Calculated properties

formula & symmetry & case & functional & displacement of Y from the lattice site in charge state +1 [Å] \\
\hline
HZO & P2$_{1}$ & point defect Y$_{\mathrm{Hf}}$, ordered phase of the alloy & HSE06 hybrid DFT & 0.07 \\